Simulation summary

When Ni2Pt2GeSi3 (space group Pm, no. 6) (+3.6% strain applied along the [001] axis) is calculated with revPBE, the computed E_gap is 0.00 eV.
When α-platinum(IV) oxide (space group P-3m1, no. 164) is calculated with DFT-LDA, the lowest Γ-point phonon frequency excluding acoustic modes (imaginary reported as negative) is 526.1 cm-1.
We ran HSE06@PBE on Mo2W2Se7Te (space group Pm, no. 6) (+0.75% isotropic strain within the (100) plane) and found that its computed Eg^dir is 1.685 eV.
We ran rVV10 on PbBiAsI2 (space group P-6m2, no. 187) and found that its formation enthalpy is -0.26 eV/atom.
When HfZn2SiO6 (space group R3, no. 146) is calculated with WC, the electron band mass is 0.35 m_0.
We ran PW91 on Na3Cl2Br (space group P-6m2, no. 187) (+3% isotropic strain within the (0001) plane) and found that its energy relative to the unstrained structure is 6.655 meV atom⁻¹ and its mean in-plane stress (negative in compression) is 1.407 GPa.
We ran DFT (PBE) on HfZrN2 (space group P-6m2) (+0.8% biaxial strain in the (0001) plane) (remark: doubtful) and found that its mean Fermi velocity ⟨vF⟩ is 4.591 10⁵ m/s.
When GeSi4C5 (space group Cm) (at 4 GPa) is calculated with DFT (PBE), the unit-cell parameter a is 10.33 Å, the b-axis lattice constant is 3.115 Å, the unit cell dimension c is 7.629 Å, the crystal density is 3.810 g/cc, the ⟨dNN⟩ is 1.892 Å and the shortest Si–neighbor distance in the first coordination shell is 1.876 Å.